[r2SCAN ΔSCF on r2SCAN+rVV10 geometries] amorphous InGaZnO₄ surface at a coverage of 6.9 OH per nm², I atom (bonded to Zn of the surface; accepting an H bond from O) of reacted SiH2I2 (split into SiH2 (on O), I (on Zn) and I (on In)), surface coverage 0.86 nm⁻² (remark: its lab check passed, but had no case like this; one small patch, and a learned potential made the glass; the surface is metastable, as it has a lower form; other products may be lower): I 3d5/2 XPS binding energy referred to the vacuum level of the surface before adsorption and calibrated to a single measured peak = 623.86 eV
[PBEsol ΔSCF on r2SCAN+rVV10 geometries] (0001) face of AlN with three quarters of its outermost aluminum atoms bound to NH₂ and the remainder to NH₃, F atom (bonded to B; accepting 2 H bonds from N; one of 3 alike) of intact adsorbed BF3, surface coverage 1.00 nm⁻² (remark: its lab check passed, but had no case like this; the slab has an unscreened polarization field; the slab's own field lowers the top's lines by roughly 0.55 eV against the substrate's): F 1s XPS binding energy referred to the vacuum level of the surface before adsorption and calibrated to a single measured peak = 689.86 eV
[r2SCAN] zinc-blende SiGe [F-43m], P migration by the interstitial mechanism, an ordered alloy, path: the lowest for long-range travel, charge +1 (remark: a rival form or path lies close; not checked against measurements): migration energy Em at ΔV/V0 = -1.5% (hydrostatic) = 0.440 eV, migration energy Em at ΔV/V0 = +1.5% (hydrostatic) = 0.494 eV, minimum hopping barrier among orientations at ε_biaxial = -2% in the (001) plane = 0.571 eV, minimum hopping barrier among orientations at ε_biaxial = +2% in the (001) plane = 0.607 eV, minimum hopping barrier among orientations at ε = -1% under uniaxial stress σ ∥ [110] = 0.449 eV, minimum hopping barrier among orientations at ε = +1% under uniaxial stress σ ∥ [110] = 0.445 eV
[optB88-vdW//r2SCAN+rVV10] bare Ru(0001) slab, reaction RuCp2 → C10H9Ru* + H* (by C-H scission; RuCp2 = bis(cyclopentadienyl)ruthenium) at a full inhibitor layer of 3-hexyne (bound by hexyne → C6H9* + ½ H2; 3.2 per nm²), less one molecule per cell,, cell footprint 1.57 nm² (remark: not checked against measurements; an unconfirmed saddle): ΔE‡ relative to the separated reactants = 0.84 eV, activation barrier from the adsorbed state = 1.50 eV, change in transition-state energy on inhibition, inhibited minus uninhibited, most favourable site on each surface = 2.40 eV
[r2SCAN on r2SCAN+rVV10 geometries] (101)-oriented α-cristobalite SiO₂ with a single-silanol surface concentration of 4.9 × 10¹⁴ cm⁻², surface O atom (bonded to Si, and to B of the adsorbate; 0.3 Å below the adsorbate-free surface's top heavy atom) beside the adsorbed product of the step B-O-H* + HfCl4 → B-O-HfCl3* + HCl (earlier: BCl3 binds at O-H and loses Cl as HCl, then H2O replaces the grafted group's Cl with OH, releasing HCl (twice)), surface coverage 0.61 nm⁻² (remark: the product may have lower forms): O Bader charge (ground state) = -1.62 e, Bader charge on O in the core-hole state, including the charge of the hole = -0.90 e
[r2SCAN on HSE06 geometries] diamond cubic Si [Fd-3m], interstitial Ru, charge 0, spin 1, about Td symmetry, nucleus: Si with 4 Si at 2.35 to 2.36 Å, 4.73 Å from the atom with the most spin, mean of 4 alike (remark: the isotropic part lacks core polarization): isotropic hyperfine constant a(²⁹Si) = 1.31 MHz, b(²⁹Si) (A∥ = a + 2b) = -0.14 MHz
[PBEsol] NiSi2 [Fm-3m], Fe on Ni's site (remark: not checked against measurements): triply degenerate eigenvalue of the elastic dipole tensor (> 0 for dilatation of the crystal) = -4.7 eV
[DD-PBE0] interstitially incorporated N₂ molecule in amorphous-phase Ga₂O₃, void-adjacent site where it sits as molecular N₂ in charge state 0, neither N bonded to a metal, EF at the CBM, relative to N₂ gas (remark: a learned potential made the glass; not checked against measurements; without dispersion; one site in one model): formation energy of the defect in the 0 charge state = 0.67 eV